First-principles data

harmonic transition-state theory on rev-vdW-DF2 run on the reaction SiHF3* → SiF3* + H* on Co/Si-terminated CoSi(100) (remark: this method missed its lab check on barriers) finished: lg(k_fwd/s⁻¹) at 200 °C = 11.7, lg(k_fwd/s⁻¹) at 300 °C = 12.0, lg(k_fwd/s⁻¹) at 400 °C = 12.2, log10 of the backward rate constant in site⁻¹ s⁻¹ at 300 °C and unit coverages = 11.5, reactive sticking coefficient at 300 °C (log10) = 0.0
r²SCAN+rVV10//rev-vdW-DF2 run on the reaction AlClF* → AlF* + Cl* on Al/Co-terminated CoAl(110) (remark: the same calculation in rev-vdW-DF2 missed its lab check; the slab's lower magnetic state isn't used) finished: Ea from the adsorbed reactant = 0.18 eV
rev-vdW-DF2//r²SCAN+rVV10 run on S adsorbed on clean Ni(100), coverage 8.3 nm⁻², reaction S(g) → S(surface), simulation cell with a 0.96 nm² cross-section parallel to the surface (remark: r2SCAN+rVV10 missed its lab check; its electronic state is in doubt) finished: mean ΔE_rxn from zero up to this coverage = -5.60 eV
ωB97M-V/C-PCM//B3LYP-D4 run on reaction in water in which HO2⁻ retains its O–O bond while cleaving the Si–O bond of a Si(OSiH3)F2-OSiH3 cluster used to model SiO2, 3 additional explicit water molecules, 1 M etchant, associative pathway, not the lowest path found (remark: this method missed its lab check; rough, as a constrained structure stands in for a saddle) finished: overall free-energy barrier ΔG‡ (25 °C, largest climb from the reactants or any earlier minimum) = 78.6 kJ mol⁻¹
hybrid DFT (HSE06) run on α-quartz SiO2, interstitial C atom, atoms exchanged with reservoirs of the pure elements (remark: a lower state may be missing; not checked against measurements) finished: defect formation energy of the -2 charge state for EF at the valence band edge = 17.42 eV
HSE06 ΔSCF on r²SCAN+rVV10 geometries run on bare monoclinic-phase HfO2 (-111) substrate, C atom (bonded to H and 2 C) of intact adsorbed hexafluoroacetylacetone (enol), θ = 0.76 nm⁻² (remark: not checked against measurements; at best metastable, as a reacted form is lower) finished: ΔBE(C 1s) vs. C bonded to H and 2 C in Hhfac(g) = -2.07 eV
PBE0-D3(BJ) on r²SCAN+rVV10 geometries run on SiN:H (amorphous, H content 20 at.%, model Si44N62H26), one CO molecule, at the diffusion-path bottleneck for a single cell, surrounding ring of 9 Si and 9 N, nearest atom of the undisturbed glass 1.87 Å from the centre, closest gas–glass pair C–H at 1.84 Å (remark: not checked against measurements; the glass is a bond-switching model; for the intact gas, which may also react with the glass) finished: permeation energy barrier ΔE_perm (top of the easiest pathway through the glass, with the free gas as zero) = 0.90 eV, diffusion activation energy ED (maximum along the most favourable pathway through the glass, measured from the most stable site) = 1.39 eV
r²SCAN+rVV10 run on SiCl4 adsorption complex on hydroxylated wz-ZnO(10-10) (3.0 terminal OH/nm², 3.0 bridging OH/nm², 3.0 H2O/nm²), associative (non-dissociative) adsorption at 0.75 nm⁻² (remark: partly dissociated, with a bond stretched by over 18%; at best metastable, as a reacted form is lower in r2SCAN+rVV10; a bond of the surface opens) finished: d_min(Cl_ads-Zn_surf) = 2.45 angstrom, d_min(Si_ads-O_surf) = 1.75 angstrom, O-H(surf)···Cl hydrogen bond length (shortest, H···Cl) = 2.15 angstrom, maximum change in Si–Cl bond length upon adsorption = 0.413 angstrom
ωB97M-V/SMD//B3LYP-D4 run on the aqueous cleavage of the Si-Ge bond of SiH2(GeH3)-GeH3 (a cluster model of SiGe) by water (helped by NH3), 3 further explicit waters, etchant at 1 mol/L, direct path with no adduct (remark: this method missed its lab check; the change with temperature is unreliable; ωB97M-V's barriers for Ge and SiGe are far above those from measured etch rates) finished: overall free-energy barrier ΔG‡ (80 °C, largest climb from the reactants or any earlier minimum) = 87.0 kJ mol⁻¹, log10 of the pseudo-first-order Eyring rate constant per bond in s⁻¹ at 80 °C and 1 mol/L etchant = 0.0
ωB97M-V//ωB97X-D3(BJ) run on TaOI⁺ → TaO⁺ + I (gas phase) (remark: not checked against measurements; includes a large, rough spin-orbit shift) finished: ΔE of dissociation at 0 K = 3.07 eV
LAK on r²SCAN geometries run on a-InGaZnO (In:Ga:Zn = 2:1:1), Ga atom (bonded to 4 O and 1 H; to 5 O without the defect; 1.71 Å from the defect) at interstitial H (charge -1; as H on metal; nearest metals Ga at 1.7 Å, Ga at 1.7 Å, Ga at 2.8 Å, Ga at 3.1 Å and Zn at 3.3 Å) (remark: such values missed their lab check; a learned potential made the glass; usually not the lowest form at this charge) finished: NQCC C_Q for Ga-71 = 12.0 MHz
optB88-vdW//rev-vdW-DF2 run on O adatom on the Ru(10-15) surface with an initial O areal density of 14.8 nm⁻², 1.35 nm² of surface per periodic cell (remark: the same calculation in rev-vdW-DF2 missed its lab check on clean surfaces; the layer rearranges into a higher form than its reference, and a lower one may exist; the search may have missed a lower arrangement of the layer) finished: formation energy relative to H2O(g) and H2(g) = 1.60 eV, E_ads − E_ads(clean surface), positive if weaker = 2.43 eV
rev-vdW-DF2 run on clean Si(001)-2×1, band of the As-H stretch of AsH2 bonded to Si (2 modes per cell) at the reacting site after the step AsH3(g) → AsH2* + H* (at the two atoms of one dimer (bare Si and bare Si)), 2.4 nm² cell (remark: not checked against measurements; the product may have lower forms) finished: infrared intensity per cell for polarization perpendicular to the surface = 4.1 km/mol
transition-state theory on optB88-vdW//r²SCAN+rVV10 run on amorphous TiO2 with 4.1×10¹⁴ OH/cm², reaction O-H* + Hf(NMe2)4 → O-Hf(NMe2)3* + HNMe2 (Hf(NMe2)4 = tetrakis(dimethylamido)hafnium) at a full inhibitor layer of pyridine (bound by pyridine + H* → C5H6N*; 1.4 per nm²), less one molecule per cell,, in-plane cell area 1.46 nm², pressure of the gas 10 Pa (remark: not checked against measurements; from a constrained structure, not a true saddle; one patch of a glass that a learned potential made; with estimated vibrations) finished: log10 of net reaction events per site per second at 150 °C, disregarding competing reactions = 4.1, log10 of net reaction events per site per second at 250 °C, disregarding competing reactions = 4.1, log10 of net reaction events per site per second at 350 °C, disregarding competing reactions = 4.0
DFT (r2SCAN) run on CrB-type TaB, relaxed using the r2SCAN functional, c the shortest axis and b the longest finished: ballistic-limit conductance per cross-sectional area, current crossing the (001) plane = 0.560 ×10¹⁵ S/m², ballistic-limit conductance per cross-sectional area, current crossing the (100) plane = 0.446 ×10¹⁵ S/m², ballistic-limit conductance per cross-sectional area, current crossing the (010) plane = 0.554 ×10¹⁵ S/m², ballistic-limit conductance per cross-sectional area, current crossing the (110) plane = 0.462 ×10¹⁵ S/m², ballistic-limit conductance per cross-sectional area, current crossing the (101) plane = 0.489 ×10¹⁵ S/m², ballistic-limit conductance per cross-sectional area, current crossing the (011) plane = 0.561 ×10¹⁵ S/m²
ωB97M-V//PBE0-D3(BJ) run on gas-phase reaction LiMe → Li + Me (remark: not checked against measurements) finished: bond dissociation enthalpy, ΔH_298 = 210.8 kJ mol⁻¹, Gibbs free energy of reaction at 298 K and 1 bar = 179 kJ mol⁻¹, Gibbs free energy of reaction at 500 K and 1 bar = 157 kJ mol⁻¹, Gibbs free energy of reaction at 700 K and 1 bar = 135 kJ mol⁻¹
r²SCAN+rVV10 run on amorphous AlF3, reaction Al* + 3 F* + 2 SiCl4(g) → Al vacancy + AlFCl2(g) + 2 SiFCl3(g) at a top Al atom (originally bonded to 5 F), simulation cell with a 1.39 nm² cross-section parallel to the surface (remark: this method missed its lab check on which materials etch; one site of one small amorphous model) finished: energy of the overall reaction per atom removed = 3.74 eV
r²SCAN+rVV10//rev-vdW-DF2 run on reaction IrCl3* + Si* → IrCl2* + SiCl* on Si-terminated IrSi(011) (axes b < a < c) (remark: the same calculation in rev-vdW-DF2 missed its lab check; a bond is so stretched that an adsorbate may be little more than its pieces; the surface itself rearranges; a lower path, on which other bonds change too, may exist; the path may not begin at the reactant's pose) finished: barrier height from the separately adsorbed reactants = 0.46 eV
r²SCAN (VASP) run on AlSb (No. 216), Cd_Al at the ISF on the (111) plane, net charge -1 e finished: Bader charge on Cd at the site closest to the fault plane = 0.3 e, closest cadmium–antimony contact at the position nearest the plane of the fault = 2.782 angstrom, Cd off-site displacement (site nearest the fault plane) = 0.01 angstrom, Q_Bader(Cd), far from the fault = 0.3 e, shortest Cd–Sb bond length far from the fault = 2.773 angstrom, off-center displacement of Cd far from the fault = 0.01 angstrom
rev-vdW-DF2 run on TiBr/C49-TiSi2(021) (Si-terminated, a < c < b) finished: net QTAIM charge on the adsorbate = 0.65 e, work function shift on adsorption at 1 adsorbate per 1.36 nm² = 0.25 eV, wavenumber of the stiffest harmonic adsorbate mode = 351 cm-1
LAK ΔSCF on r²SCAN geometries run on a-InGaZnO (In:Ga:Zn = 4:1:1), random atom, non-defective (remark: not checked against measurements; a learned potential made the glass) finished: Ga 2p BE shift vs. the defect-free film's Ga mean (average of 8 sites) = -0.02 eV, XPS binding-energy shift of Ga 2p from the gallium average in the defect-free film (lowest value among 8 sites) = -0.21 eV, Ga 2p core-level binding energy shift relative to the Ga average in the defect-free film (maximum over 8 sites) = 0.36 eV, site-to-site variation (1σ) in the Ga 2p core-level shift across 8 sites = 0.19 eV, site-averaged Ga 2p CLS in 4-fold oxygen coordination (4 sites, site BE minus mean Ga BE in the defect-free film) = 0.06 eV, site-averaged Ga 2p CLS in 5-fold oxygen coordination (3 sites, site BE minus mean Ga BE in the defect-free film) = -0.11 eV
hybrid DFT (HSE06) run on polar orthorhombic (Pca21) HfO2 with Mn on 6.25% of the cation sites and compensating vacancies on 3.12% of the O sites, stress-free, one quasi-random Hf30Mn2O62 cell, single domain, axis 1 the long one and 3 along the polarization as counted from fluorite (remark: not checked against measurements) finished: elastic stiffness coefficient c44 (Voigt notation) = 85 GPa, elastic stiffness coefficient c55 (Voigt notation) = 76 GPa, elastic stiffness coefficient c66 (Voigt notation) = 113 GPa
r²SCAN on r²SCAN+rVV10 geometries run on Nb in place of Ti at the 180° domain wall on (100) in tetragonal BaTiO3, with a and b clamped to SrTiO3, charge +1, defect at (0.5, 0.5, 0.5) of the non-polar parent's cell, one defect per 65 Å² of wall, wall moving held flat (remark: not checked against measurements) finished: pristine-wall migration barrier for the same area of wall = 0.312 eV
r²SCAN on r²SCAN+rVV10 geometries run on a-AlN, one He atom, at the bottleneck of one cell, in a ring of 4 Al and 4 N atoms, centered 1.26 Å from the nearest atom of the unperturbed glass, shortest contact He–Al 2.00 Å (remark: not checked against measurements; a learned potential made the glass; bonds of the glass change) finished: permeation energy barrier ΔE_perm (top of the easiest pathway through the glass, with the free gas as zero) = 2.70 eV, diffusion activation energy ED (maximum along the most favourable pathway through the glass, measured from the most stable site) = 2.39 eV
ωB97M-V/SMD//B3LYP-D4 with 12 explicit outer waters run on uncharged aqueous species [Zr(C2H3O2)2(OH)2(H2O)], pentagonal bipyramidal, singlet, ligand bound by 4 carboxyl O; ligand, in any protonation state: acetate finished: combined IAO charge of all outer-sphere H2O molecules = 0.04 e
LAK on r²SCAN geometries run on amorphous InGaZnO4, O atom (bonded to 2 In and 1 Ga; 3.07 Å from the defect) at an O vacancy holding one H (charge -1; as H on metal; the missing O was bonded to 3 In and 1 Ga; nearest metals Ga at 1.5 Å, Zn at 1.9 Å, Ga at 2.2 Å, Zn at 3.2 Å and Ga at 3.3 Å) (remark: such values missed their lab check; a learned potential made the glass; metals trap two of the electrons, and in HSE06 such forms are almost never as stable as charge +1) finished: ¹⁷O QCC (C_Q) = -5.10 MHz
DFT (PBEsol) run on NiAl (No. 221), ledge along [011] on the (100) surface terminated by the Al layer, unreconstructed, one layer high, from the vicinal (5 -1 1) surface with terraces 10.1 Å wide, second lowest-energy edge termination in PBEsol at midway chemical potentials, whose least coordinated atom is Al with 6 neighbours, stoichiometric, mean over the Al atoms with 9 neighbours within 2.98 Å finished: displacement u⊥ from the bulk lattice site (normal to the vicinal plane, positive outwards) = -0.05 angstrom, average relative bond-length change Δd/d_bulk = -0.7 %
r²SCAN ΔSCF on r²SCAN+rVV10 geometries run on hydroxylated monoclinic ZrO2(-111), with 4.5 bridging OH per nm², C atom (in C2H7NOZr; bonded to 3 H and N; one of 2 alike) of the adsorbed product of the step (O)2Zr(NMe2)2* + H2O → (O)2Zr(NMe2)(OH)* + HNMe2 (earlier: Zr(NMe2)4 binds at O-H and loses NMe2 as HNMe2, then the grafted group loses NMe2 as HNMe2 to another O-H), coverage 0.75 per nm² (remark: not checked against measurements; the product may have lower forms) finished: C 1s BE shift vs. C bonded to 3 H and N in TDMAZ vapor = -1.27 eV, initial-state component of the C 1s chemical shift with respect to carbon bonded to 3 H and one N in gaseous tetrakis(dimethylamino)zirconium = -0.24 eV, final-state (screening) part of the C 1s shift (relative to C bonded to 3 H and N in gaseous Zr(NMe2)4) = -1.03 eV
r²SCAN+rVV10 run on monoclinic (P21/c) ZrO2 with Gd on 12.5% of the cation sites and compensating vacancies on 3.12% of the O sites, stress-free, one quasi-random Zr28Gd4O62 cell (remark: not checked against measurements) finished: tr(ε∞)/3 = 4.74
hybrid DFT (HSE06) run on 3C-SiC (No. 216), diffusion of Si-site Ge via Si vacancies, path: the lowest for long-range travel, charge 0 (remark: not checked against measurements) finished: activation energy for migration = 5.32 eV, migration volume ΔVm = ∂Em/∂P = 11.1 Å3, dE_m/dε for in-plane biaxial strain, (001) plane (ε > 0 in tension, min. over orientations) = -341 meV/%, rate of change of the diffusion barrier with equibiaxial tensile strain in the (001) plane, highest value over orientations = 34 meV/%, minimum strain derivative of the migration barrier over orientations, uniaxial stress along [110] (tensile strain positive) = -181 meV/%, highest change in migration barrier per unit tensile strain over all orientations, uniaxial stress along [110] = 52 meV/%
DFT (r2SCAN) run on amorphous In-Ga-Zn oxide (In:Ga:Zn = 4:2:3), hydroxyl's O at interstitial H (charge -1; with two electrons trapped on metals) (remark: such values missed their lab check; a learned potential made the glass; most sites may ionize in a larger cell; some sites include a lasting rearrangement of the glass; most sites are probably less stable than at charge +1) finished: ¹⁷O NMR quadrupolar coupling magnitude abs(C_Q), averaged over the 5 sites with 2 O–In and 1 O–Zn bonds each = 5.11 MHz, size of the quadrupole coupling C_Q of ¹⁷O (mean over the 3 sites where it's bonded to 3 In) = 5.12 MHz, ¹⁷O NMR quadrupolar coupling magnitude abs(C_Q), averaged over the 4 sites with 1 O–In and 2 O–Zn bonds each = 5.22 MHz
scalar-relativistic r²SCAN run on an isolated pair of neutral Ni and Te atoms, lowest electronic state found finished: E_HOMO at R = 1.3 Å = -5.27 eV, E_HOMO at R = 1.4 Å = -5.68 eV, E_HOMO at R = 1.5 Å = -5.64 eV, E_HOMO at R = 1.6 Å = -5.56 eV, E_HOMO at R = 1.8 Å = -5.42 eV, E_HOMO at R = 2 Å = -5.24 eV